Ni₂CuAl₄ in R-3m, #166 | r2SCAN | lattice parameter a 4.059 angstrom | cell parameter along the c axis 19.59 angstrom | crystal density 5.147 g/cm^3 | mean NN distance 2.435 angstrom | separation of the closest pair of atoms 2.416 angstrom